According to HSE06, H in an interstitial position next to a C interstitial in 4H-SiC (N↑ − N↓ equivalent to 0 μB at q = +1 and 1 μB at q = 0) has a configuration-coordinate difference ΔQ between the q = +1 and q = 0 equilibrium geometries of 0.71 amu^½ Å and a maximum ionic displacement between the +1 and 0 charge states of 0.06 Å.
According to HISS, interstitial Ni in monoclinic HfO2 [P21/c] (net spin 0 μB at charge +2 and 1 μB at charge +1) has a configuration-coordinate difference ΔQ between the q = +2 and q = +1 equilibrium geometries of 2.15 amu^½ Å and a maximum ionic displacement between the +2 and +1 charge states of 0.14 Å.
According to r2SCAN, Nb on Al's site in alpha-Al2O3 [R-3c] (net spin 2 μB at charge 0 and 3 μB at charge -1) has a configuration-coordinate difference ΔQ between the q = 0 and q = -1 equilibrium geometries of 1.05 amu^½ Å and a maximum ionic displacement between the 0 and -1 charge states of 0.07 Å.
According to HISS, a substitutional O dopant in Si (N↑ − N↓ equivalent to 1 μB at q = +1 and 0 μB at q = 0) (remark: it has rearranged away from the named sites) has a configuration-coordinate difference ΔQ between the q = +1 and q = 0 equilibrium geometries of 5.40 amu^½ Å and a maximum ionic displacement between the +1 and 0 charge states of 0.67 Å.
At the r2SCAN level, Pt replacing Al in AlN (N↑ − N↓ equivalent to 1 μB at q = +2 and 2 μB at q = +1) shows a configuration-coordinate difference ΔQ between the q = +2 and q = +1 equilibrium geometries of 1.35 amu^½ Å and a maximum ionic displacement between the +2 and +1 charge states of 0.11 Å.